According to DFT (r2SCAN), Zr at infinite dilution in Ti$_{6}$CN (P-31c) has a heat of solution of Zr of 0.39 eV, a heat of solution of Zr at saturation of 0.41 eV and a change of volume by one atom of Zr of 5.4 Å³.
According to DFT (r2SCAN), HgLa$_{3}$N (C2/m) has a calculated band gap of 0.00 eV.
At the DFT (r2SCAN) level, Vac$_{\mathrm{Fe}}^{0}$ in Ni$_{3}$Fe$_{5}$ (Cmmm) shows a change of the net moment by a vacancy of -2.23 μB.
At the DFT (r2SCAN) level, C14 HfAl2 (P63/mmc) shows a bulk modulus of 128 GPa.
According to DFT (r2SCAN), Si2Se (Cmcm) has a formation energy of -0.20 eV/atom.
At the hybrid DFT (HSE06) level, pyrochlore Nb$_{2}$Cd$_{2}$O$_{7}$ shows a calculated band gap of 3.56 eV.
At the DFT (r2SCAN) level, the TaLaN$_{3}$ (012) surface (P2$_{1}$/c) shows a surface energy of 1.30 J/m2.
According to DFT (r2SCAN), pyrite-type ZnSe$_{2}$ (Pa-3) has a binding energy of a hydrogen-like donor of 15.9 meV, an orbital radius of a hydrogen-like donor of 21.5 Å and a static permittivity that screens a point charge of 20.9.